TiSnS3 (Pnma); r²SCAN+rVV10; avg. on-site spring constant k of Ti: 125 N/m; avg. on-site spring constant k of Sn: 87 N/m; avg. on-site spring constant k of S: 119 N/m
BaCuO2 (Cmcm); r2SCAN; avg. on-site spring constant k of Ba: 86 N/m; avg. on-site spring constant k of Cu: 242 N/m; avg. on-site spring constant k of O: 127 N/m
monoclinic K₂Sb₄S₇ (C2/c, no. 15); r²SCAN+rVV10; avg. on-site spring constant k of K: 31 N/m; avg. on-site spring constant k of Sb: 144 N/m; avg. on-site spring constant k of S: 102 N/m
Ti3W (Fm-3m); r2SCAN; avg. on-site spring constant k of Ti: 96 N/m; avg. on-site spring constant k of W: 99 N/m
trigonal BaZrTeO₆ (P3̄1c, no. 163); r2SCAN; avg. on-site spring constant k of Ba: 79 N/m; avg. on-site spring constant k of Zr: 370 N/m; avg. on-site spring constant k of Te: 737 N/m; avg. on-site spring constant k of O: 215 N/m
Mg2Ga2Se2S3 (P-3m1); r²SCAN+rVV10; avg. on-site spring constant k of Mg: 82 N/m; avg. on-site spring constant k of Ga: 174 N/m; avg. on-site spring constant k of Se: 137 N/m; avg. on-site spring constant k of S: 130 N/m
rhombohedral Sc₆IrO₁₂ (R3̄, no. 148); r2SCAN; avg. on-site spring constant k of Sc: 234 N/m; avg. on-site spring constant k of Ir: 733 N/m; avg. on-site spring constant k of O: 208 N/m
trigonal CsCu₃O₂ (P3̄m1, no. 164); r2SCAN; avg. on-site spring constant k of Cs: 21 N/m; avg. on-site spring constant k of Cu: 198 N/m; avg. on-site spring constant k of O: 225 N/m
La4N2S3 (C2/c); r2SCAN; avg. on-site spring constant k of La: 154 N/m; avg. on-site spring constant k of N: 148 N/m; avg. on-site spring constant k of S: 76 N/m
rhombohedral Ag₃Bi₃MnSe₈ (R3̄m, no. 166); r²SCAN+rVV10; avg. on-site spring constant k of Ag: 44 N/m; avg. on-site spring constant k of Bi: 79 N/m; avg. on-site spring constant k of Mn: 107 N/m; avg. on-site spring constant k of Se: 69 N/m
cubic NaCaIrH₆ (F4̄3m, no. 216); r2SCAN; avg. on-site spring constant k of Na: 43 N/m; avg. on-site spring constant k of Ca: 87 N/m; avg. on-site spring constant k of Ir: 560 N/m; avg. on-site spring constant k of H: 98 N/m
triclinic LiPbP₃O₉ (P1̄, no. 2); r2SCAN; avg. on-site spring constant k of Li: 49 N/m; avg. on-site spring constant k of Pb: 89 N/m; avg. on-site spring constant k of P: 1015 N/m; avg. on-site spring constant k of O: 376 N/m
triclinic AgAu₂F₁₂ (P1̄, no. 2); r²SCAN+rVV10; avg. on-site spring constant k of Ag: 195 N/m; avg. on-site spring constant k of Au: 947 N/m; avg. on-site spring constant k of F: 160 N/m
orthorhombic-I zirconia; r2SCAN; avg. on-site spring constant k of Zr: 350 N/m; avg. on-site spring constant k of O: 211 N/m
Na2SrMgBi2 (Pmc21); r²SCAN+rVV10; avg. on-site spring constant k of Na: 25 N/m; avg. on-site spring constant k of Sr: 61 N/m; avg. on-site spring constant k of Mg: 58 N/m; avg. on-site spring constant k of Bi: 68 N/m
tetragonal AgInGeSe₄ (I4̄, no. 82); r²SCAN+rVV10; avg. on-site spring constant k of Ag: 52 N/m; avg. on-site spring constant k of In: 140 N/m; avg. on-site spring constant k of Ge: 208 N/m; avg. on-site spring constant k of Se: 124 N/m
orthorhombic Ga₂Se₂S (Imm2, no. 44); r²SCAN+rVV10; avg. on-site spring constant k of Ga: 170 N/m; avg. on-site spring constant k of Se: 139 N/m; avg. on-site spring constant k of S: 146 N/m
orthorhombic BaSiN₂ (Cmce, no. 64); r2SCAN; avg. on-site spring constant k of Ba: 99 N/m; avg. on-site spring constant k of Si: 545 N/m; avg. on-site spring constant k of N: 304 N/m
cubic MgCr₄Se₈ (F4̄3m, no. 216); r2SCAN; avg. on-site spring constant k of Mg: 112 N/m; avg. on-site spring constant k of Cr: 120 N/m; avg. on-site spring constant k of Se: 112 N/m
monoclinic BaMnSi₂S₆ (C2/c, no. 15); r2SCAN; avg. on-site spring constant k of Ba: 77 N/m; avg. on-site spring constant k of Mn: 60 N/m; avg. on-site spring constant k of Si: 282 N/m; avg. on-site spring constant k of S: 142 N/m
YVS3 (Pnma); r2SCAN; avg. on-site spring constant k of Y: 115 N/m; avg. on-site spring constant k of V: 136 N/m; avg. on-site spring constant k of S: 124 N/m
monoclinic SrCu₂(TeO₃)₂Cl₂ (P2₁, no. 4); r2SCAN; avg. on-site spring constant k of Sr: 83 N/m; avg. on-site spring constant k of Cu: 203 N/m; avg. on-site spring constant k of Te: 453 N/m; avg. on-site spring constant k of Cl: 51 N/m; avg. on-site spring constant k of O: 216 N/m
NaAl(PO4)F (C2/c); r2SCAN; avg. on-site spring constant k of Na: 75 N/m; avg. on-site spring constant k of Al: 336 N/m; avg. on-site spring constant k of P: 1033 N/m; avg. on-site spring constant k of O: 367 N/m; avg. on-site spring constant k of F: 195 N/m
SrMnTeO6 (P312); r²SCAN+U; avg. on-site spring constant k of Sr: 100 N/m; avg. on-site spring constant k of Mn: 491 N/m; avg. on-site spring constant k of Te: 737 N/m; avg. on-site spring constant k of O: 241 N/m